DFT results

## MgSn3PbSe3Te2 (Cm)
PBE results
remark: doubtful: the cell and its end members may not have kept one structure
enthalpy of mixing ΔH_mix from the Cm end members MgPb4Se3Te2 and MgSn4Se3Te2: -1.670 meV/atom